U$_{2}$Pu$_{3}$NbN$_{6}$ [C2/m, #12] by r2SCAN -> distance between the nearest niobium and nitrogen atoms 2.27 angstrom, distance between the nearest uranium and nitrogen atoms 2.33 angstrom, distance between the nearest plutonium and nitrogen atoms 2.50 angstrom
FePt$_{2}$ [I4/mmm, #139] by r2SCAN -> distance between the nearest iron and platinum atoms 2.65 angstrom
Li$_{5}$HF$_{4}$ [R$\bar{3}$m, #166] by r2SCAN -> distance between the nearest lithium and fluorine atoms 1.99 angstrom, distance between the nearest lithium and hydrogen atoms 2.01 angstrom
MgIn$_{4}$ [I4/m, #87] by r2SCAN -> nearest-neighbour In–In distance 3.20 angstrom, distance between the nearest magnesium and indium atoms 3.25 angstrom
MnAg$_{2}$Au$_{5}$ [I4/mmm, #139] by r2SCAN -> nearest-neighbour Au–Au distance 2.87 angstrom, distance between the nearest manganese and gold atoms 2.87 angstrom, nearest-neighbour Ag–Ag distance 2.89 angstrom
NiRh$_{14}$Zn [Amm2, #38] by r2SCAN -> distance between the nearest nickel and rhodium atoms 2.64 angstrom, nearest-neighbour Rh–Rh distance 2.65 angstrom, distance between the nearest rhodium and zinc atoms 2.66 angstrom
CuCo3(PO4)4 [Pm] by r2SCAN+U -> distance between the nearest phosphorus and oxygen atoms 1.50 angstrom, distance between the nearest copper and oxygen atoms 1.80 angstrom, distance between the nearest cobalt and oxygen atoms 1.85 angstrom
DyYO$_{2}$(CN$_{2}$) [P3m1, #156] by r2SCAN -> distance between the nearest carbon and nitrogen atoms 1.23 angstrom, distance between the nearest dysprosium and oxygen atoms 2.22 angstrom, distance between the nearest yttrium and oxygen atoms 2.23 angstrom
CoSO4 [F-43m] by r2SCAN+U -> distance between the nearest sulfur and oxygen atoms 1.46 angstrom, distance between the nearest cobalt and oxygen atoms 1.94 angstrom
CsSb(SO4)2 [P212121] by r2SCAN -> distance between the nearest sulfur and oxygen atoms 1.44 angstrom, distance between the nearest antimony and oxygen atoms 2.06 angstrom, distance between the nearest cesium and oxygen atoms 3.09 angstrom
Sr$_{2}$BiSnSe$_{5}$ [Cmc2$_{1}$, #36] by r2SCAN+rVV10 -> distance between the nearest tin and selenium atoms 2.56 angstrom, distance between the nearest bismuth and selenium atoms 2.73 angstrom, distance between the nearest strontium and selenium atoms 3.14 angstrom
Sc$_{6}$AsSe$_{3}$S$_{2}$ [C2/m, #12] by r2SCAN -> distance between the nearest scandium and sulfur atoms 2.58 angstrom, distance between the nearest scandium and arsenic atoms 2.65 angstrom, distance between the nearest scandium and selenium atoms 2.74 angstrom